DFT results

r2SCAN meta-GGA run on RbK2Cu3P2 (R-3m, #166), +2.25% [11-20] uniaxial strain (remark: doubtful) finished: mean electron mass = 0.41 m_e